Computed values

Compound & Space group & Functional & Formation energy from the elements [eV/atom] \\
\hline
BaGaPt & P213, No. 198 & DFT (r2SCAN) & -0.92 \\